Computed values

## monoclinic Li2CoP4O12 in C2/c
r2SCAN+U results
Bader volume averaged over Li sites: 3.8 Å³
Bader volume averaged over Co sites: 9.2 Å³
Bader volume averaged over P sites: 2.8 Å³
Bader volume averaged over O sites: 16.9 Å³

## monoclinic Cs3Rb2InBr6 in C2/m
r2SCAN+rVV10 results
Bader volume averaged over Cs sites: 40.4 Å³
Bader volume averaged over Rb sites: 29.7 Å³
Bader volume averaged over In sites: 34.3 Å³
Bader volume averaged over Br sites: 47.1 Å³

## orthorhombic K2Cu(SO4)Cl2 in Pnma
r2SCAN+U results
Bader volume averaged over K sites: 20.0 Å³
Bader volume averaged over Cu sites: 11.2 Å³
Bader volume averaged over S sites: 3.6 Å³
Bader volume averaged over Cl sites: 31.9 Å³
Bader volume averaged over O sites: 17.0 Å³

## triclinic C5H12Cl2N4OZn in P-1
r2SCAN+rVV10 results
Bader volume averaged over Zn sites: 12.6 Å³
Bader volume averaged over C sites: 7.9 Å³
Bader volume averaged over O sites: 12.6 Å³
Bader volume averaged over N sites: 14.4 Å³
Bader volume averaged over H sites: 5.5 Å³
Bader volume averaged over Cl sites: 32.9 Å³

## triclinic CuNi9O10 in P-1
r2SCAN+U results
Bader volume averaged over Cu sites: 8.4 Å³
Bader volume averaged over Ni sites: 8.3 Å³
Bader volume averaged over O sites: 10.0 Å³

## Pd3Cu12Au in P4/mmm
DFT (r2SCAN) results
Bader volume averaged over Pd sites: 15.6 Å³
Bader volume averaged over Cu sites: 11.3 Å³
Bader volume averaged over Au sites: 17.9 Å³

## monoclinic NH4Ho(SO4)2·H2O in P21/c
DFT (r2SCAN) results
Bader volume averaged over N sites: 14.8 Å³
Bader volume averaged over H sites: 2.4 Å³
Bader volume averaged over Ho sites: 12.6 Å³
Bader volume averaged over S sites: 3.4 Å³
Bader volume averaged over O sites: 15.2 Å³

## tetragonal Hf5MnCo4 in P4/mmm
DFT (r2SCAN) results
Bader volume averaged over Hf sites: 14.1 Å³
Bader volume averaged over Mn sites: 17.0 Å³
Bader volume averaged over Co sites: 17.6 Å³

## cubic CaNi4Sn12 in Im-3
DFT (r2SCAN) results
Bader volume averaged over Ca sites: 15.4 Å³
Bader volume averaged over Ni sites: 15.6 Å³
Bader volume averaged over Sn sites: 25.8 Å³

## Mg3Ir5B2 in P4/mbm
DFT (r2SCAN) results
Bader volume averaged over Mg sites: 5.0 Å³
Bader volume averaged over Ir sites: 20.9 Å³
Bader volume averaged over B sites: 6.2 Å³

## tetragonal Gd2Pt4ZnSi3 in P-4m2
DFT (r2SCAN) results
Bader volume averaged over Gd sites: 16.8 Å³
Bader volume averaged over Pt sites: 23.4 Å³
Bader volume averaged over Zn sites: 12.2 Å³
Bader volume averaged over Si sites: 12.1 Å³

## InW4Se8 in F-43m
DFT (r2SCAN) results
Bader volume averaged over In sites: 19.7 Å³
Bader volume averaged over W sites: 15.0 Å³
Bader volume averaged over Se sites: 24.9 Å³

## BaCe(CO3)2F in R-3m
r2SCAN+U results
Bader volume averaged over Ba sites: 23.8 Å³
Bader volume averaged over Ce sites: 16.6 Å³
Bader volume averaged over C sites: 3.0 Å³
Bader volume averaged over O sites: 13.4 Å³
Bader volume averaged over F sites: 15.1 Å³

## rhombohedral ZrAu4Zn3 in R-3m
DFT (r2SCAN) results
Bader volume averaged over Zr sites: 13.8 Å³
Bader volume averaged over Au sites: 21.5 Å³
Bader volume averaged over Zn sites: 12.0 Å³

## orthorhombic Dy3Zn11 in Immm
DFT (r2SCAN) results
Bader volume averaged over Dy sites: 17.2 Å³
Bader volume averaged over Zn sites: 17.3 Å³

## trigonal Ba3Sb2 in P-3m1
r2SCAN+rVV10 results
Bader volume averaged over Ba sites: 32.6 Å³
Bader volume averaged over Sb sites: 61.0 Å³